{"compound": "purple plague (AuAl2)", "system": "magnesium dopant on an aluminum site (MgAl), Mg doping level: 3.12%", "method": "DFT (r2SCAN)", "remark": "doubtful", "mean density of states in a window of roughly ±0.4 eV centred on EF [states/eV per atom]": 0.330}
{"compound": "SrAgIn2Sn", "space_group": "I4mm", "system": "neutral Ag interstitial, 25-atom cell", "method": "HISS", "mean density of states in a window of roughly ±0.4 eV centred on EF [states/eV per atom]": 0.204}
{"compound": "SnPtO4", "space_group": "C2/m", "system": "isolated sheet, thickness 1 layer", "method": "r2SCAN+rVV10", "remark": "doubtful: it includes the strain energy of another functional's geometry", "formation enthalpy [eV atom⁻¹]": -1.11}
{"compound": "ordered PtS1.25Te0.75", "space_group": "Pm", "method": "HSE06+D3(BJ)", "remark": "doubtful: it includes the strain energy of another functional's geometry", "formation enthalpy [eV atom⁻¹]": -0.46}
{"compound": "(100)-oriented CrB-type ScGa surface", "system": "7.9 Å thick film", "method": "DFT (r2SCAN)", "mean density of states in a window of roughly ±0.2 eV centred on EF [states/eV per atom]": 0.991}
{"compound": "(10-10)-oriented YPd2Si surface", "space_group": "P63/mmc", "system": "3.7 Å thick film", "method": "SCAN+rVV10", "remark": "doubtful: it includes the strain energy of another functional's geometry", "surface formation energy [J m-2]": 2.03}
{"compound": "pyrochlore Gd2Ti2O7", "system": "strontium dopant on a gadolinium site (SrGd), sublattice concentration 1/8", "method": "DFT-PBEsol", "total spin moment per cell [μB]": 48, "largest local spin magnetic moment μ_spin [μB]": 6.818}
{"compound": "Mo2PtC", "space_group": "P-3m1", "system": "sulfur dopant on a carbon site (SC), sublattice concentration 1/9", "method": "r2SCAN+SOC", "remark": "doubtful: it includes the strain energy of another functional's geometry", "ΔE_sub [eV]": 1.98}
{"compound": "CdPb3S4", "space_group": "Pm-3m", "method": "SCAN+rVV10", "volume per atom [Å3/atom]": 24.7}
{"compound": "PtNi3Al4", "space_group": "I4/mmm", "system": "(100) surface, 10.3 Å film", "method": "DFT (r2SCAN)", "average nearest-neighbour interatomic distance [Å]": 2.463, "film thickness (nucleus to nucleus) [Å]": 8.405, "closest atom–atom distance [Å]": 2.371}
{"compound": "HfTa3C2As2", "space_group": "P3m1", "method": "hybrid DFT (HSE06)", "mean density of states in a window of roughly ±0.4 eV centred on EF [states/eV per atom]": 0.218}
{"compound": "Sn3Si4Ge7", "space_group": "Imm2", "system": "aluminum dopant on a silicon site (AlSi) (site 4 of 4), sublattice concentration 1/8", "method": "DFT-PBEsol", "ΔE_sub [eV]": 0.11}
{"compound": "ordered Mg0.375Zn0.625S0.625Se0.375", "space_group": "Pm", "method": "r2SCANh", "calculated largest gap near EF [eV]": 3.031, "calculated E_gap (HOMO-LUMO) [eV]": 3.031}
{"compound": "Ti2Al", "space_group": "P63/mmc", "system": "neutral titanium vacancy defect (VTi) (14-fold site), 36-atom supercell", "method": "r2SCAN+rVV10", "mean density of states in a window of roughly ±0.4 eV centred on EF [states/eV per atom]": 0.929}
{"compound": "AgCuO2", "space_group": "P63/mmc", "system": "neutral Ag vacancy, 32-atom cell, from the pure elements", "method": "SevenNet-0 (machine-learned potential)", "E_form [eV]": 0.93}
{"compound": "AgBrCl", "system": "neutral bromine vacancy defect (VBr) in a sheet, vs. pure elements, 36 atoms/cell", "method": "r2SCAN+SOC", "remark": "doubtful: it includes the strain energy of another functional's geometry", "E_form [eV]": 0.73}
{"compound": "Ni8Zn5HgGe2", "space_group": "Cmmm", "method": "DFT-PBEsol", "reflectance (589 nm) [%]": 51.10, "real part of the complex refractive index at 589 nm": 2.154, "absorption index k at 589 nm": 2.769, "real part of the complex refractive index at 193 nm": 1.377, "absorption index k at 193 nm": 2.287}
{"compound": "Li2OsCl6", "space_group": "R-3", "method": "r2SCAN+rVV10", "net spin moment [μ_B/atom]": 0.22}
{"compound": "(110)-oriented HfTiAuCu surface", "space_group": "P4mm", "system": "11.6 Å thick film", "method": "MACE-MPA-0 (machine-learned potential)", "surface formation energy [J m-2]": 1.48}
{"compound": "Fe3In", "space_group": "P63/mmc", "method": "DFT (r2SCAN)", "mean density of states in a window of roughly ±0.4 eV centred on EF [states/eV per atom]": 0.586, "spin polarization ratio near the Fermi energy [%]": -43.84, "largest local spin magnetic moment μ_spin [μB]": 2.725}
{"compound": "FeIrPt6", "space_group": "C2/m", "system": "aluminum dopant on an iron site (AlFe), sublattice concentration 1/4", "method": "hybrid DFT (HSE06)", "mean density of states in a window of roughly ±0.4 eV centred on EF [states/eV per atom]": 0.469, "spin polarization ratio near the Fermi energy [%]": 0.86, "total spin moment per cell [μB]": 15.96, "largest local spin magnetic moment μ_spin [μB]": 3.828}
{"compound": "Ga5N2PAs2", "space_group": "Cm", "system": "neutral As vacancy (site 2 of 2), 30-atom cell", "method": "SOGGA", "remark": "doubtful: the moment doesn't fit the electron count, so bands are partly filled on this k-mesh", "calculated E_gap (HOMO-LUMO) [eV]": 0.000}
{"compound": "TaCrGaC", "space_group": "P-6m2", "system": "zirconium dopant on a tantalum site (ZrTa), sublattice concentration 1/8", "method": "hybrid DFT (HSE06)", "mean density of states in a window of roughly ±0.4 eV centred on EF [states/eV per atom]": 0.276, "spin polarization ratio near the Fermi energy [%]": 34.19, "total spin moment per cell [μB]": 17.11, "largest local spin magnetic moment μ_spin [μB]": 2.398}
{"compound": "TiTa2NbC4", "space_group": "P4mm", "system": "Sc substituting for Ta (site 1 of 2), 1 in 8", "method": "DFT (r2SCAN)", "remark": "doubtful", "ΔE_sub [eV]": -0.70}
{"compound": "(11-20)-oriented CaCu2S2 surface", "space_group": "P-3m1", "system": "11.5 Å thick film", "method": "r2SCAN+D4", "ionization energy [eV]": 3.99}
{"compound": "Fe7Co", "space_group": "I4/mmm", "system": "(100) surface, 4.0 Å film", "method": "DFT-PBEsol", "net spin moment [μ_B/atom]": 2.53}
{"compound": "ordered Ba0.25Sr0.75PtTe", "space_group": "C2/m", "method": "DFT (r2SCAN)", "bulk modulus K [GPa]": 66}
{"compound": "WGe2", "space_group": "I4/mmm", "system": "arsenic dopant on a germanium site (AsGe), sublattice concentration 1/18", "method": "PET-MAD-S 1.6 (machine-learned potential)", "ΔE_sub [eV]": 0.21}
{"compound": "MgYZn4", "space_group": "P6/mmm", "system": "neutral Y vacancy, 36-atom cell, from the pure elements", "method": "SevenNet-0 (machine-learned potential)", "E_form [eV]": 2.54}
{"compound": "(110)-oriented CaMg2Y3 surface", "space_group": "P4/mmm", "system": "7.9 Å thick film", "method": "SG4", "remark": "doubtful: it includes the strain energy of another functional's geometry", "surface formation energy [J m-2]": 0.91}
{"compound": "(010)-oriented MnFeB2 surface", "space_group": "Amm2", "system": "8.7 Å thick film", "method": "DFT (LDA)", "mean density of states in a window of roughly ±0.2 eV centred on EF [states/eV per atom]": 0.563, "spin polarization ratio near the Fermi energy [%]": -23.15, "largest local spin magnetic moment μ_spin [μB]": 3.463}
{"compound": "CsFeF4", "space_group": "Pbcm", "system": "Co substituting for Fe, 12.5% Co", "method": "HSEsol", "remark": "not the ground state", "calculated E_gap (HOMO-LUMO) [eV]": 3.288, "total spin moment per cell [μB]": 39, "largest local spin magnetic moment μ_spin [μB]": 4.224}